gaseous Me2C=CH2, name: isobutene / binary-encounter-Bethe (BEB) theory on Hartree-Fock orbitals with an ωB97M-V threshold (remark: not checked against measurements) / electron-impact ionization rate coefficient (Maxwellian electrons, kT = 2 eV) 2.4e-16 m³/s / electron-impact ionization rate coefficient (Maxwellian electrons, kT = 3 eV) 1.9e-15 m³/s / electron-impact ionization rate coefficient (Maxwellian electrons, kT = 5 eV) 1.2e-14 m³/s / electron-impact ionization rate coefficient (Maxwellian electrons, kT = 10 eV) 6.7e-14 m³/s
gaseous AuH, name: gold monohydride / binary-encounter-Bethe (BEB) theory on Hartree-Fock orbitals with an ωB97M-V threshold (remark: not checked against measurements; Hartree-Fock's electronic state may differ from DFT's) / electron-impact ionization rate coefficient (Maxwellian electrons, kT = 2 eV) 1.8e-16 m³/s / electron-impact ionization rate coefficient (Maxwellian electrons, kT = 3 eV) 1.4e-15 m³/s / electron-impact ionization rate coefficient (Maxwellian electrons, kT = 5 eV) 9.3e-15 m³/s / electron-impact ionization rate coefficient (Maxwellian electrons, kT = 10 eV) 4.7e-14 m³/s
gaseous Si(CH2SiMe3)F3, name: trifluoro(trimethylsilylmethyl)silane / binary-encounter-Bethe (BEB) theory on Hartree-Fock orbitals with an ωB97M-V threshold (remark: not checked against measurements) / electron-impact ionization rate coefficient (Maxwellian electrons, kT = 2 eV) 2.2e-16 m³/s / electron-impact ionization rate coefficient (Maxwellian electrons, kT = 3 eV) 2.2e-15 m³/s / electron-impact ionization rate coefficient (Maxwellian electrons, kT = 5 eV) 1.7e-14 m³/s / electron-impact ionization rate coefficient (Maxwellian electrons, kT = 10 eV) 1.1e-13 m³/s
gaseous RhH2Cl, name: chlorodihydridorhodium / binary-encounter-Bethe (BEB) theory on Hartree-Fock orbitals with an ωB97M-V threshold (remark: not checked against measurements; Hartree-Fock's electronic state may differ from DFT's; a species has a lower, rearranged form) / electron-impact ionization rate coefficient (Maxwellian electrons, kT = 2 eV) 3.3e-16 m³/s / electron-impact ionization rate coefficient (Maxwellian electrons, kT = 3 eV) 2.5e-15 m³/s / electron-impact ionization rate coefficient (Maxwellian electrons, kT = 5 eV) 1.5e-14 m³/s / electron-impact ionization rate coefficient (Maxwellian electrons, kT = 10 eV) 7.3e-14 m³/s
gaseous GeI, name: iodogermylidyne radical / binary-encounter-Bethe (BEB) theory on Hartree-Fock orbitals with an ωB97M-V threshold (remark: not checked against measurements) / electron-impact ionization rate coefficient (Maxwellian electrons, kT = 2 eV) 1e-15 m³/s / electron-impact ionization rate coefficient (Maxwellian electrons, kT = 3 eV) 5.6e-15 m³/s / electron-impact ionization rate coefficient (Maxwellian electrons, kT = 5 eV) 2.6e-14 m³/s / electron-impact ionization rate coefficient (Maxwellian electrons, kT = 10 eV) 9.9e-14 m³/s
gaseous Ir(acac)(C2H4), name: (acetylacetonato)(ethylene)iridium / binary-encounter-Bethe (BEB) theory on Hartree-Fock orbitals with an ωB97M-V threshold (remark: not checked against measurements; Hartree-Fock's electronic state may differ from DFT's) / electron-impact ionization rate coefficient (Maxwellian electrons, kT = 2 eV) 1.3e-15 m³/s / electron-impact ionization rate coefficient (Maxwellian electrons, kT = 3 eV) 7.7e-15 m³/s / electron-impact ionization rate coefficient (Maxwellian electrons, kT = 5 eV) 4e-14 m³/s / electron-impact ionization rate coefficient (Maxwellian electrons, kT = 10 eV) 1.9e-13 m³/s
gaseous AlMe3(PMe3), name: trimethyl(trimethylphosphine)aluminium / binary-encounter-Bethe (BEB) theory on Hartree-Fock orbitals with an ωB97M-V threshold (remark: not checked against measurements) / electron-impact ionization rate coefficient (Maxwellian electrons, kT = 2 eV) 8.3e-16 m³/s / electron-impact ionization rate coefficient (Maxwellian electrons, kT = 3 eV) 5.9e-15 m³/s / electron-impact ionization rate coefficient (Maxwellian electrons, kT = 5 eV) 3.6e-14 m³/s / electron-impact ionization rate coefficient (Maxwellian electrons, kT = 10 eV) 1.8e-13 m³/s
gaseous MoCl4(NEt2), name: tetrachloro(diethylamido)molybdenum / binary-encounter-Bethe (BEB) theory on Hartree-Fock orbitals with an ωB97M-V threshold (remark: not checked against measurements; its ionization threshold is unsure; Hartree-Fock's electronic state may differ from DFT's) / electron-impact ionization rate coefficient (Maxwellian electrons, kT = 2 eV) 5.5e-16 m³/s / electron-impact ionization rate coefficient (Maxwellian electrons, kT = 3 eV) 4.8e-15 m³/s / electron-impact ionization rate coefficient (Maxwellian electrons, kT = 5 eV) 3.4e-14 m³/s / electron-impact ionization rate coefficient (Maxwellian electrons, kT = 10 eV) 1.9e-13 m³/s
gaseous MoFCl, name: chlorofluoromolybdenum / binary-encounter-Bethe (BEB) theory on Hartree-Fock orbitals with an ωB97M-V threshold (remark: not checked against measurements; Hartree-Fock's electronic state may differ from DFT's) / electron-impact ionization rate coefficient (Maxwellian electrons, kT = 2 eV) 2.2e-16 m³/s / electron-impact ionization rate coefficient (Maxwellian electrons, kT = 3 eV) 1.8e-15 m³/s / electron-impact ionization rate coefficient (Maxwellian electrons, kT = 5 eV) 1.2e-14 m³/s / electron-impact ionization rate coefficient (Maxwellian electrons, kT = 10 eV) 6e-14 m³/s
gaseous LaO, name: lanthanum monoxide / binary-encounter-Bethe (BEB) theory on Hartree-Fock orbitals with an ωB97M-V threshold (remark: not checked against measurements; Hartree-Fock's electronic state may differ from DFT's) / electron-impact ionization rate coefficient (Maxwellian electrons, kT = 2 eV) 4e-15 m³/s / electron-impact ionization rate coefficient (Maxwellian electrons, kT = 3 eV) 1.3e-14 m³/s / electron-impact ionization rate coefficient (Maxwellian electrons, kT = 5 eV) 3.8e-14 m³/s / electron-impact ionization rate coefficient (Maxwellian electrons, kT = 10 eV) 1e-13 m³/s
gaseous CHCl3, name: trichloromethane / binary-encounter-Bethe (BEB) theory on Hartree-Fock orbitals with an ωB97M-V threshold (remark: not checked against measurements) / electron-impact ionization rate coefficient (Maxwellian electrons, kT = 2 eV) 1.5e-16 m³/s / electron-impact ionization rate coefficient (Maxwellian electrons, kT = 3 eV) 1.6e-15 m³/s / electron-impact ionization rate coefficient (Maxwellian electrons, kT = 5 eV) 1.2e-14 m³/s / electron-impact ionization rate coefficient (Maxwellian electrons, kT = 10 eV) 7.2e-14 m³/s
gaseous ReCl5, name: rhenium pentachloride / binary-encounter-Bethe (BEB) theory on Hartree-Fock orbitals with an ωB97M-V threshold (remark: not checked against measurements; its ionization threshold is unsure; Hartree-Fock's electronic state may differ from DFT's) / electron-impact ionization rate coefficient (Maxwellian electrons, kT = 2 eV) 3.1e-16 m³/s / electron-impact ionization rate coefficient (Maxwellian electrons, kT = 3 eV) 2.9e-15 m³/s / electron-impact ionization rate coefficient (Maxwellian electrons, kT = 5 eV) 2.2e-14 m³/s / electron-impact ionization rate coefficient (Maxwellian electrons, kT = 10 eV) 1.2e-13 m³/s
gaseous HfCp(NMe2)2, name: (cyclopentadienyl)bis(dimethylamido)hafnium / binary-encounter-Bethe (BEB) theory on Hartree-Fock orbitals with an ωB97M-V threshold (remark: not checked against measurements; Hartree-Fock's electronic state may differ from DFT's) / electron-impact ionization rate coefficient (Maxwellian electrons, kT = 2 eV) 2.7e-15 m³/s / electron-impact ionization rate coefficient (Maxwellian electrons, kT = 3 eV) 1.2e-14 m³/s / electron-impact ionization rate coefficient (Maxwellian electrons, kT = 5 eV) 5.5e-14 m³/s / electron-impact ionization rate coefficient (Maxwellian electrons, kT = 10 eV) 2.4e-13 m³/s
gaseous GaBr3(PMe3), name: tribromo(trimethylphosphine)gallium / binary-encounter-Bethe (BEB) theory on Hartree-Fock orbitals with an ωB97M-V threshold (remark: not checked against measurements) / electron-impact ionization rate coefficient (Maxwellian electrons, kT = 2 eV) 7.5e-16 m³/s / electron-impact ionization rate coefficient (Maxwellian electrons, kT = 3 eV) 6.1e-15 m³/s / electron-impact ionization rate coefficient (Maxwellian electrons, kT = 5 eV) 3.9e-14 m³/s / electron-impact ionization rate coefficient (Maxwellian electrons, kT = 10 eV) 1.9e-13 m³/s
gaseous AgMe, name: methylsilver / binary-encounter-Bethe (BEB) theory on Hartree-Fock orbitals with an ωB97M-V threshold (remark: not checked against measurements; Hartree-Fock's electronic state may differ from DFT's) / electron-impact ionization rate coefficient (Maxwellian electrons, kT = 2 eV) 4e-16 m³/s / electron-impact ionization rate coefficient (Maxwellian electrons, kT = 3 eV) 2.5e-15 m³/s / electron-impact ionization rate coefficient (Maxwellian electrons, kT = 5 eV) 1.3e-14 m³/s / electron-impact ionization rate coefficient (Maxwellian electrons, kT = 10 eV) 6.2e-14 m³/s
gaseous IrCp(chd), name: (1,3-cyclohexadiene)(cyclopentadienyl)iridium / binary-encounter-Bethe (BEB) theory on Hartree-Fock orbitals with an ωB97M-V threshold (remark: not checked against measurements; Hartree-Fock's electronic state may differ from DFT's) / electron-impact ionization rate coefficient (Maxwellian electrons, kT = 2 eV) 1.5e-15 m³/s / electron-impact ionization rate coefficient (Maxwellian electrons, kT = 3 eV) 9.1e-15 m³/s / electron-impact ionization rate coefficient (Maxwellian electrons, kT = 5 eV) 4.9e-14 m³/s / electron-impact ionization rate coefficient (Maxwellian electrons, kT = 10 eV) 2.3e-13 m³/s